Computed values

[DFT (r2SCAN)] Mn2Fe2N (Cmmm): DOS within ~0.2 eV of EF = 0.557 states/eV per atom, degree of spin polarisation around EF = -23.23 %, largest on-site spin moment = 2.762 μB
[DFT (PBE)] ordered Si0.5Ge0.25Sn0.25 (P3m1), +2.4% isotropic strain within the (10-10) plane: DOS within ~0.2 eV of EF = 0.040 states/eV per atom, strain energy per atom = 12.01 meV atom⁻¹, mean in-plane stress σ∥ (positive = tensile) = 3.159 GPa
[DFT (PBEsol)] MoP (P-6m2), under 5 GPa: DOS within ~0.2 eV of EF = 0.368 states/eV per atom, average Fermi velocity = 6.508 10⁵ m/s
[DFT (PBE)] CoAuSi2 (Pmn21): DOS within ~0.2 eV of EF = 0.374 states/eV per atom
[DFT (PBEsol)] ordered Hf0.75Zr0.25C (Cmmm), +3% axial strain in the [100] direction: DOS within ~0.2 eV of EF = 0.148 states/eV per atom, strain energy per atom = 14.26 meV atom⁻¹, uniaxial stress (tension positive) = 12.37 GPa
[DFT (PBEsol)] NbAg (P4/nmm): DOS within ~0.2 eV of EF = 0.759 states/eV per atom
[GFN1-xTB (tight binding)] Ti3SeS2 (P-6m2), -0.5% axial strain in the [0001] direction: DOS within ~0.2 eV of EF = 2.583 states/eV per atom, strain energy per atom = 0.582 meV atom⁻¹, uniaxial stress (tension positive) = -0.620 GPa
[DFT (PBE)] AuIn (Cmmm): DOS within ~0.2 eV of EF = 0.405 states/eV per atom, average Fermi velocity = 9.160 10⁵ m/s
[DFT (r2SCAN)] RuCoNi2 (Cc): DOS within ~0.2 eV of EF = 1.058 states/eV per atom, degree of spin polarisation around EF = -40.75 %, largest on-site spin moment = 1.980 μB
[DFT (r2SCAN)] FePd (R-3m): DOS within ~0.2 eV of EF = 0.861 states/eV per atom, average Fermi velocity = 3.943 10⁵ m/s, degree of spin polarisation around EF = -68.86 %, largest on-site spin moment = 3.171 μB; vs measured: FePd (CuAu (L1_0) type, ordered, P4/mmm): ordered moment 2.9 μB (for Fe, extrapolated to 0 K, neutron diffraction and magnetization)
[DFT (PBEsol)] TiNb2TaC4 (P2/m), +2.4% axial strain in the [010] direction: DOS within ~0.2 eV of EF = 0.350 states/eV per atom, strain energy per atom = 9.450 meV atom⁻¹, uniaxial stress (tension positive) = 11.37 GPa
[SCAN] ordered PtPdGe0.5Si1.5 (Pm), under 20 GPa: DOS within ~0.2 eV of EF = 0.217 states/eV per atom
[rVV10] SbVS4 (P-6m2), cell parameters taken from SbNbS4: DOS within ~0.2 eV of EF = 0.501 states/eV per atom, degree of spin polarisation around EF = 13.51 %, G_Hill = 12.80 GPa, polycrystalline Young's modulus (Hill) = 33.95 GPa, elastic constant C11 = 99.91 GPa, elastic constant C12 = 26.80 GPa
[DFT (LDA)] InBi (Pm-3m): DOS within ~0.2 eV of EF = 0.623 states/eV per atom, average Fermi velocity = 10.83 10⁵ m/s
[DFT (PBEsol)] Ti2Sn2S7Se, sheet, +0.8% uniaxial strain along a shortest lattice vector: DOS within ~0.2 eV of EF = 0.156 states/eV per atom, σ2D (uniaxial, tensile positive) = 0.467 N/m
[PW91] BaHfAg2Sb4 (P4mm): DOS within ~0.2 eV of EF = 0.377 states/eV per atom